First-principles data

Task: estimate the DFT (r2SCAN) result for the (10-10) surface of Nb3AsTe3 (P63/m) (ending in Te over Nb).
Answer: direction-averaged surface stress (tensile positive) 0.2 N/m

Task: estimate the hybrid DFT (HSE06) result for the (102) face of diaboleite (Pb₂CuO₄H₄Cl₂) (terminated by Pb over 2 O, from the bulk band edges).
Answer: ionisation energy 6.33 eV

Q: What does hybrid DFT (HSE06) give for a (0001)-oriented SrTiB₂O₆ surface (R3̄) (terminated by a half layer of Sr over BO₃, from the bulk band edges)?
A: The ionisation energy is 5.65 eV.

Task: estimate the DFT (r2SCAN) result for a Nᵢ-Hᵢ pair in monoclinic HfO₂ (remark: H_i–N_i can rearrange into a lower defect).
Answer: (4+/3+) defect level above the top of the valence band 0.05 eV, (3+/2+) defect level above the top of the valence band 1.02 eV and (2+/0) defect level above the top of the valence band 1.26 eV

Q: What does r²SCAN+rVV10 give for a (110)-oriented SnIn₂ZnAs₄ surface (I4̄2m) (terminated by As over 2 In, from the bulk band edges)?
A: The ionisation energy is 4.99 eV.

Q: What does DFT (r2SCAN) give for the (001) surface of TiO2-II (Pbcn) (ending in O over Ti, from the bulk band edges)?
A: The electron affinity (EA) is 4.40 eV.
As measured, TiO2 (rutile, P42/mnm) has an electron affinity of 3.9 eV (approximate).

Q: What does DD-RSH-CAM give for Nb_Zr in ZrHfCa₂O₆ (P2₁/c)?
A: The (+/0) defect level above the top of the valence band is 4.95 eV, the (+/0) defect level below the bottom of the conduction band is 2.30 eV, the (0/-) defect level above the top of the valence band is 5.59 eV, the (0/-) defect level below the bottom of the conduction band is 1.66 eV, the (-/2-) defect level above the top of the valence band is 6.52 eV and the (-/2-) defect level below the bottom of the conduction band is 0.73 eV.

Q: What does DFT (r2SCAN) give for a (101̄0)-oriented CuY₃GeS₇ surface (P6₃) (terminated by S over S and Y, from the bulk band edges)?
A: The ionisation energy is 5.81 eV.

Q: What does r²SCAN+rVV10 with HSE06 band edges give for interstitial H in InSiS3 (C2/m) (remark: further charges may be stable)?
A: The (+/-) defect level above the top of the valence band is 1.44 eV and the (+/-) defect level below the bottom of the conduction band is 0.85 eV.

Q: What does r²SCAN with HSE06 band edges give for Al on Sn's site in Mg2SnGeP4 (I-4) (in the growth that favours it most) (remark: further charges may be stable)?
A: The formation energy at the VBM for charge state +1 is 1.61 eV, the formation energy at the VBM for charge state 0 is 1.40 eV and the formation energy at the VBM for charge state -1 is 1.56 eV.

Q: What does hybrid DFT (HSE06) give for N_O in Al₃GaO₆ (P1̄) (2i position, fractional coordinates 0.26, 0.51, 0.0)?
A: The (+/0) defect level above the top of the valence band is 1.38 eV, the (+/0) defect level below the bottom of the conduction band is 4.42 eV, the (0/-) defect level above the top of the valence band is 3.19 eV and the (0/-) defect level below the bottom of the conduction band is 2.62 eV.

Q: What does r²SCAN+rVV10 give for a (011)-oriented Ag₂CaF₆ surface (P1̄) (terminated by F over 2 F)?
A: The E_surf is 0.37 J/m².